Within r2SCAN, AlZnAg<sub>6</sub> in P-6m2 is found to have a permittivity at 633 nm (ε1) of -19 and a permittivity at 633 nm (ε2) of 6.0.

pentavanadium trisilicide in I4/mcm was studied in r2SCAN, where its electrons per atom (filled shells, V 3d) equals 4.1, its band centre from the Fermi level (filled shells, V 3d) equals -2.12 eV, its electrons per atom (filled shells, Si 3p) equals 3.0 and its band centre from the Fermi level (filled shells, Si 3p) equals -4.04 eV.

Cu<sub>2</sub>TiV<sub>3</sub>P<sub>6</sub>O<sub>24</sub> in P1 was studied in r2SCAN+U, where its spin polarisation of current equals 100 %.

Within r2SCAN, Rh<sub>5</sub>CaP<sub>2</sub> in Immm is found to have a colour CIELAB (L*) of 79, a colour CIELAB (a*) of 3, a colour CIELAB (b*) of 1 and a colour CIELAB (C*) of 3.